Task: estimate the r²SCAN+rVV10 result for MgMoTeO6 (P21212).
Answer: ρ 4.91 g/cm³, E_hull (compound itself excluded from the hull) 11 meV/atom and cohesive energy per atom 5.10 eV per atom